| crystal | symmetry | system | theory | remark | result |
|---|---|---|---|---|---|
| GdAsO | Imm2 | - | r2SCAN | - | E_form -2.48 eV atom⁻¹ |
| Mg2GeO4 | Fd-3m | - | r2SCAN | - | fraction of the positive contribution to thermal expansion canceled by modes with negative Grüneisen parameters at room temperature (r2SCAN) 0.00 %; orientationally averaged coefficient of linear thermal expansion αL at room temperature from fully quasiharmonic r²SCAN calculations 6.9 ×10⁻⁶ K⁻¹ |
| Rb2SnBr2F2 | Pnma | - | r²SCAN+rVV10 | - | bulk modulus B0 16 GPa |
| Ti4GeSi3 | P21/m | - | r2SCAN | - | shear modulus G 99 GPa; Young's modulus 243 GPa |
| MgAl2SiAs4 | I-4 | - | r2SCAN | - | V/N 23.1 A^3/atom |
| NbMoO4 | I4_1md | - | r²SCAN+U | - | lowest optical phonon frequency ω_opt(Γ) 94 cm^-1 |
| Be2(NH3)B2N2F4 | P3 | carriers: holes | HSE06 | - | HSE06 hole effective mass along the lightest direction 0.64 m_e; assured valence-band density of states effective mass at the HSE06 level 2.53 m_e; hole Fermi surface complexity factor (HSE06) 4.3; assured hole Fermi surface complexity factor (HSE06) 4.3; HSE06 minimum direct VB1–VB2 splitting near the VBM 2.67 eV |
| Cs3VSe4 | Pnma | (011) surface | r2SCAN | - | surface energy per unit area 0.18 J m-2 |
| α-BiFeO3 | - | (11-20) surface | r²SCAN+U | - | surface energy per unit area 1.14 J m-2 |
| TlMnIBr2 | Pnma | - | HSEsol | - | theoretical band gap Eg 2.92 eV |
| Ti3B2N2 | R-3m | - | r2SCAN | - | shear modulus G 226 GPa; Young's modulus 534 GPa |
| Ag2GeTeSe2 | Cmc2_1 | - | r2SCAN | - | net spin moment 0.00 μB per atom |
| HfTaZnB6 | P6mm | - | a learned potential, on a structure that the potential relaxed and DFT didn't | - | MLIP-relaxed volume (no DFT relaxation) 9.46 A^3/atom; MLFF formation energy E_form of the MLFF-optimised structure without DFT re-optimisation -0.480 eV atom⁻¹; MLIP energy above competing phases (MLIP-relaxed structure, no DFT relaxation) 130 meV/atom |
| ScGa2Ge | P4/mmm | (101) surface | r2SCAN | - | surface energy per unit area 0.85 J m-2 |
| InAl2Sb3 | Cc | - | HSE06 | - | theoretical minimum direct band gap 1.62 eV |
| Sr3LaBi3 | P2_13 | - | r²SCAN+rVV10 | - | V/N 36.2 A^3/atom |
| Pt2TiO6 | P4_2/mnm | - | r2SCAN | - | theoretical density 9.17 g/cm3; formation energy ΔEcp relative to the most competing phases 8 meV/atom; E_coh 5.19 eV atom⁻¹ |
| BaSrMgMoO6 | F-43m | - | r2SCAN | - | V/N 12.8 A^3/atom |
| Hf2B2N | P6_3/mmc | - | r2SCAN | - | bulk modulus B0 264 GPa |
| MoO(OH) | Pmn2_1 | temperature: 300, mass of: H, mass: 16.0 | Boltzmann equation in r²SCAN+U, with H's mass set to 16 | without scattering by spins | directionally averaged κL at room temperature from the r2SCAN+U phonon BTE with one element's mass altered 26.52 W/mK; maximum directional κ_lat at room temperature from the phonon BTE with r²SCAN+U force constants and an artificial mass for one element 28.33 W/mK; r2SCAN+U BTE phonon thermal conductivity κph in the direction of poorest heat conduction at room temperature, with one element's atomic mass changed 24.97 W/mK; max/min anisotropy of κ_lat at room temperature from the r2SCAN+U phonon BTE with mass substitution on one element 1.13; mean lattice thermal conductivity κl at room temperature with all elements monoisotopic and one assigned a different mass (Boltzmann transport, r2SCAN with a Hubbard U) 27.71 W/mK; κL along a at room temperature (r2SCAN+U BTE, one element's mass changed) 26.26 W/mK |
| Ra2LuTaO6 | Fm-3m | - | G0W0 from r²SCAN, before the exciton | - | theoretical QP gap Eg (G₀W₀, no e–h interaction) 5.65 eV |
| TaW | Fd-3m | - | Eliashberg theory (on r²SCAN's linear response, with PBEsol's spin-orbit correction) | - | linear specific heat coefficient γel (r2SCAN, incl. any SOC correction) 5.19 mJ/(mol K²); anisotropic Migdal–Eliashberg critical temperature Tc (r²SCAN, SOC-corrected where applicable) 0.3 K; λep 0.40; isotropic Eliashberg Tc (r2SCAN, SOC-corrected where applicable) 0.2 K; clean-limit λL (r2SCAN, SOC-corrected where applicable) 31 nm; intrinsic coherence length ξ0 (r²SCAN, SOC-corrected where applicable) 2741 nm |
| PbBi4Mg2Ti3O15 | R3c | - | HSE06 | - | V/N 12.6 A^3/atom |
| TlNbI3Br2Cl | Cc | (021) surface | r²SCAN+rVV10 | - | surface energy per unit area 0.18 J m-2 |